DFT results

CaPd3 (space group Pm-3m), interstitial B by r2SCAN → binding energy of a single interstitial B atom 2.20 eV, relaxation volume Ω_rel of an interstitial boron atom 6.8 Å^3, change in total cell magnetisation on addition of one boron atom 0.00 Bohr magnetons